Computed values

[r2SCAN-D4//ωB97X-D3(BJ)] gas-phase dissociative ionization e⁻ + GeMe3(NHtBu) → GeMe2(NHtBu)⁺ + CH3 + 2 e⁻ (remark: not checked against measurements): 0 K thermochemical threshold energy = 8.73 eV
[B2GP-PLYP-D3(BJ)//ωB97X-D3(BJ)] HCO⁺ + Cl + 2e⁻ channel in electron ionization of gaseous HCOCl (remark: not checked against measurements): 0 K thermochemical threshold energy = 11.61 eV
[PBE0-D3(BJ)//ωB97X-D3(BJ)] gas-phase dissociative ionization e⁻ + AsCl2(NEtMe) → AsCl(NEtMe)⁺ + Cl + 2 e⁻ (remark: not checked against measurements): 0 K thermochemical threshold energy = 10.05 eV
[ωB97M-V//ωB97X-D3(BJ)] gas-phase dissociative attachment (e + AlCl2(NSi2H6) → NSi2H6⁻ + AlCl2) (remark: not checked against measurements): 0 K thermochemical threshold energy = 1.87 eV
[B2GP-PLYP-D3(BJ)//ωB97X-D3(BJ)] gas-phase dissociative ionization e⁻ + PH2(OEt) → PH(OEt) + H⁺ + 2 e⁻ (remark: not checked against measurements): 0 K thermochemical threshold energy = 16.78 eV
[ωB97M-V//ωB97X-D3(BJ)] the gas-phase dissociative ionization e⁻ + CuCp(CO) → Cu(CO) + Cp⁺ + 2 e⁻ (remark: not checked against measurements): 0 K thermochemical threshold energy = 12.13 eV
[r2SCAN-D4//ωB97X-D3(BJ)] TiCl3⁺ + OH⁻ channel in the electron-impact ion-pair dissociation of gas-phase TiCl3(OH) (remark: not checked against measurements): 0 K thermochemical threshold energy = 11.63 eV
[PBE0-D3(BJ)//ωB97X-D3(BJ)] electron-induced heterolytic cleavage TiF2(NH3) → TiF(NH3)⁺ + F⁻ in the gas phase (remark: not checked against measurements): 0 K thermochemical threshold energy = 9.13 eV